DFT results

DFT-PBEsol predicts that diffusion of the pair of substitutional B and a vacancy on Si sites along the coincidence interface of C54 TiSi2(001) with Si-terminated 3C-SiC(111) (surface cells 3:7, twist θ = 10.7°, ε(SiC) = 1.6% and 1%, a < b < c) (remark: the same calculation in r2SCAN missed its lab check; an idealized interface) has a segregation energy from the same defect in bulk TiSi2 (negative if bound) of -2.65 eV. RPBE predicts that diffusion of the pair of substitutional Sn and a vacancy on Si sites along the (011) twin boundary in C54 TiSi2 (with a the shortest axis and c the longest) (remark: not checked against measurements) has a segregation energy from the same defect in bulk TiSi2 (negative if bound) of -1.03 eV. DFT (r2SCAN) gives diffusion of the interstitial H along the coherent interface of C54 TiSi2(001) with O-terminated α-quartz SiO2(0001) (surface cells 1:1, twist θ = 0.1°, ε(SiO2) = -2.9% and -3.4%, a < b < c) (remark: this method missed its lab check; an idealized interface) a segregation energy from the same defect in bulk TiSi2 (negative if bound) of -0.58 eV.